DFT results

When CH2CH2OH on CO-precovered Ir(111) (7.8 CO/nm²) (1.03 nm² of surface per periodic cell) is calculated with rev-vdW-DF2 (remark: the layer rearranges into a higher form than its reference, and a lower one may exist), the shortest adsorbate-to-substrate C–Ir bond distance is 2.14 Å, the shortest adsorbate-to-substrate O–Ir bond distance is 2.26 Å, the r(C–H) within the adsorbate is 1.10 Å, the length of the C–C bond in the adsorbed state is 1.50 Å, the r(C–O) within the adsorbate is 1.46 Å and the r(O–H) within the adsorbate is 0.98 Å.